Simulation summary

crystal & space group & system & method & result & lab value \\
\hline
W2Mo3 & I4/mmm & (110) surface, 8.9 Å film & r²SCAN+SOC & average DOS within approximately ±0.2 eV of the Fermi level 0.743 states/eV per atom & - \\
Ca4Rh3H12 (calcium rhodium hydride) & Im-3m, #229 & O(H) center (1-fold site), 1 in 24 & r2SCAN & unit cell dimension a 7.247 Å; average distance from the dopant atom to the nearest neighboring atom 2.098 Å; volume change per atom -0.248 % & - \\
chalcopyrite CdGeP2 & I-42d & B substituting for Ge, 1 in 8 & HSE06 & computed largest energy gap near the Fermi level 1.804 eV; computed energy of the lowest unoccupied state relative to the highest occupied state 0.000 eV & undoped CdGeP2 (I-42d): band gap = 1.8 eV (0 K) \\
tetragonal potassium borohydride & - & zinc substitutional on boron, substituted fraction x = 1/8 & r2SCAN & unit cell dimension a 4.713 Å; unit cell dimension c 6.667 Å; average distance from the impurity site to the 4 nearest atoms 1.609 Å; volume change per atom 3.196 % & - \\